r2SCAN meta-GGA predicts that a substitutional In impurity at the Zn site (4-fold site) in Sr3Pt4Zn4 (space group C2/m, monoclinic) (1 in 12) has a density of electronic states g(E) within roughly 0.4 eV on either side of the Fermi level of 0.351 states/eV per atom.